DFT results

[r2SCAN+rVV10] tetragonal Na2LaPdBi4 (space group P4/nmm): net transport spin polarization along the majority-spin direction = 0.0 %, vF (rms) = 7.73 10⁵ m/s, minimum directional plasma frequency = 1.61 eV, ρλ figure of merit = 19.1 10⁻¹⁶ Ω m², resistivity × electron MFP, best axis = 13.5 10⁻¹⁶ Ω m², product of bulk resistivity and mean free path along the least favourable axis = 116.5 10⁻¹⁶ Ω m²
[DD-r2SCANH with spin-orbit coupling] rhombohedral CaMgBr4 (space group R-3m): calculated electronic band gap = 6.89 eV
[G0W0@r2SCAN (with r2SCAN's spin-orbit coupling added)] monoclinic NaAsSe2 (space group Pm): calculated direct QP gap (G₀W₀+SOC) = 0.74 eV, calculated direct QP gap minus fundamental QP gap (G_0W_0, SOC included) = 0.00 eV
[r2SCAN+U] Li3CoF5 (space group P3) (remark: the magnetic order is undecided): magnetic moment = 0.11 μ_B/atom